Simulation summary

solid Ru(C11H16)(acac)2 (C11H16 has SMILES CC1=CCC2CC1CC=C2C), molecular crystal, space group C2/c, Z = 4 in the primitive cell by rev-vdW-DF2 => mean Ru-O bond length 2.073 Å, mean Ru-C bond length 2.210 Å, shortest intermolecular C-H contact 2.70 Å, shortest intermolecular H-H contact 2.14 Å, shortest intermolecular C-C contact 3.46 Å